Computed values

At the DD-PBE0 on r²SCAN geometries level, an Li atom inserted into amorphous TeO$_{2}$ (midgap Fermi level) (remark: not checked against measurements; a learned potential made the glass) shows a most stable charge state of 1 e.
According to HSE06 ΔSCF on r²SCAN+rVV10 geometries, a surface O atom (bonded to H and 2 Al, and to V of the adsorbate; donating 2 H bonds to O; level with the adsorbate-free surface's top heavy atom; one of 2 alike) beside the adsorbed product of the step O-H* + VOCl3 → O-VOCl2* + HCl on hydroxyl-covered (0001) face of alpha-Al$_{2}$O$_{3}$ bearing 15.3 bridged OH groups per square nanometre (adsorbed at an areal density of 0.73/nm²) (remark: its lab check passed, but had no case like this; the product may have lower forms) has a core-level O 1s binding energy (from the vacuum level of the adsorbate-free surface, calibrated to one measured line) of 535.68 eV and a core-level O 1s binding-energy shift (relative to the substrate's own line) of 1.52 eV.
At the r2SCAN meta-GGA level, tungsten diffusion along the (11$\bar{2}$1)[1$\bar{1}$00] symmetric tilt grain boundary in hexagonal close-packed ruthenium (remark: this method missed its lab check) shows a segregation energy from its most stable site in bulk Ru (negative if bound) of -0.17 eV.
According to rev-vdW-DF2//r²SCAN+rVV10, the reaction WCl5 → WCl4* + Cl* (dissociative adsorption) on Nb(110) surface, no adsorbates or surface termination groups (1.23 nm² surface cell) (remark: not checked against measurements) has an adsorption energy before reaction (negative if bound) of -7.14 eV.